[r²SCAN+rVV10] polar orthorhombic Hf0.5Zr0.5O2 (space group 29) with cation-site Mg at 6.25% and compensating O vacancies on 3.12% of the O sublattice, (111) thin film, in-plane biaxial strain +2%, one Hf15Zr15Mg2O62 quasirandom supercell, homogeneous ferroelectric switching with the path passing through the tetragonal polymorph (remark: the tetragonal structure is distorted): average anion displacement relative to the cations = 0.457 Å, path-averaged Z* per anion = -1.98 e